When V3W3Mo2(010) (#71) (8.7 Å thick) is calculated with hybrid DFT (HSE06), the computed band gap E_g is 0.00 eV.
When a Nb-for-Zr substitution in ZrRh3Zn2 (#164) (on 1 of 6 sublattice sites) is calculated with r2SCAN+SOC, the mean density of states in a window of roughly ±0.4 eV centred on E_F is 0.345 states/eV per atom.
We ran DFT (PBEsol) on VIr2Te4Se2 (#8) and found that its formation enthalpy is -0.30 eV/atom.
When D8m V5Si3(101) (8.4 Å thick) is calculated with DFT (r2SCAN), the mean density of states in a window of roughly ±0.2 eV centred on E_F is 0.672 states/eV per atom.
When Ga2Te4S (C2/m) is calculated with DFT (LDA), the volume per atom is 27.9 Å³/atom.
When NiHfAs2 (#129) is calculated with DFT (PBEsol), the volume per atom is 15.6 Å³/atom.
We ran r2SCAN+SOC on Ba2Zn2SiSn (#187) (remark: doubtful: it includes the strain energy of another functional's geometry) and found that its formation enthalpy is -0.53 eV/atom.
When U2CrN3 (#71) is calculated with DFT (PBEsol), the mean density of states in a window of roughly ±0.2 eV centred on E_F is 1.249 states/eV per atom, the DOS spin polarization near E_F is 28.47 % and the largest atomic spin magnetic moment is 0.755 μ_B.